DFT results

Crystal; Symmetry; System; Method; V/N [Å^3/atom]
InSr3; P4/mmm; -; r2SCAN+rVV10; 44
ordered Ta1.5Nb0.5WRu; Pmm2; -; r2SCAN meta-GGA; 16
Al2NP; P3m1; -; BEEF-vdW; 15
ordered Rb0.5K0.5CaSb; P4mm; -; DFT (PBEsol); 39
2H-CuO2Y; P6_3/mmc; 5 GPa; DFT-LDA; 14
InAl3Sb2As2; R3m; -; r2SCAN+D3(BJ); 27
AlInSc; F-43m; -; r2SCAN+rVV10; 23
FeNb2; I4/mcm; -; DFT (PBEsol); 15
ZrAuGa; P-6m2; -; rev-vdW-DF2; 18
ordered YOBr0.5I0.5; P4mm; -; DFT-LDA; 21
AgMg4Sc4Zn; Cmmm; -; HSE06 hybrid DFT; 22
NScZr; P-6m2; -; r2SCAN+SOC; 16